First-principles data

When GaP(100) with a Mg overlayer is calculated with r2SCAN meta-GGA, the specific interfacial energy is -0.00353 J m-2.